DFT results

the (112̄0) InGaAsSb surface (R3m) (4.4 Å thick) was studied in PET-OMAD-S (machine-learned potential), where its surface energy equals 0.36 J/m2.
Within DFT (r2SCAN), the (010) surface of Ta2As3P (Cm) (5.0 Å film) (remark: doubtful: it includes the strain energy of another functional's geometry) is found to have a surface energy of 1.83 J/m2.
the (100) θ-aluminum oxide surface (C2/m) (11.6 Å thick) was studied in DFT (LDA) (remark: doubtful: it includes the strain energy of another functional's geometry), where its surface energy equals 0.96 J/m2. In the lab, Al2O3 (phase not stated) shows a mean surface energy of 0.905 J/m² (polycrystal).
Within PET-OMat-S (machine-learned potential), the (001) nickel(II) tungstate surface (P2/c) (7.4 Å thick) is found to have a surface energy of 1.37 J/m2.
Within r2SCAN+D4, the (101̄0) wurtzite aluminum arsenide surface (P6₃mc) (17.4 Å thick) (remark: doubtful: it includes the strain energy of another functional's geometry) is found to have a surface energy of 0.87 J/m2.
Within DFT (PBEsol), the (010) RbAgHfTe₃ surface (P2₁/m) (8.3 Å thick) is found to have a surface energy of 0.33 J/m2.
Within DFT (PBE), the (010) TaMo surface (Cmmm) (14.0 Å thick) is found to have a surface energy of 2.52 J/m2.
the (112̄0) MgHg₂S₃ surface (P3m1) (6.2 Å thick) was studied in DFT (r2SCAN), where its surface energy equals 0.40 J/m2.